First-principles data

We ran PBEsol on HSE06 geometries on a Si dangling bond (backed by three Si, a model of the Pb1 centre) with N in place of the Si (charge 0; 1.2 Å into the Si from the interface; nearest its centre are N at 0.0 Å, Si at 1.8 Å and Si at 1.8 Å) in a stack of SiO₂-on-silicon system with (001) substrate orientation (remark: atoms' shifts narrowly missed their lab check; one small model of the interface) and found that its defect-induced chemical shift of the silicon 2p binding energy (initial state, one atom, lower-valued of 2 environments at 1.8 Å from the defect centre) is 0.34 eV, its defect-induced initial-state Si 2p binding-energy shift averaged over 2 atoms 1.8 Å from the defect center (higher-valued of 2 site types at that distance) is 0.82 eV, its mean initial-state O 1s core-electron binding energy shift (ΔCEBE) induced by the defect on 2 atoms lying 2.8 Å from its centre is -0.04 eV, its initial-state contribution to the defect-induced O 1s binding-energy shift of an atom 3.0 Å from the defect's center is -0.10 eV, its initial-state contribution to the defect-induced Si 2p binding-energy shift of an atom 3.2 Å from the defect's center is -0.15 eV and its initial-state contribution to the defect-induced Si 2p binding-energy shift of an atom 3.3 Å from the defect's center is -0.13 eV.